DFT results

monoclinic HfO2 (P21/c), Si on Hf's site next to interstitial H, net spin 0 μB at charge +1 and 1 μB at charge 0 / HSE06 (remark: one charge is never the lowest (negative U); from an extrapolated curve; such values missed their lab check) / Franck–Condon shift d_FC in charge state 0, from the geometry of charge state +1 2.31 eV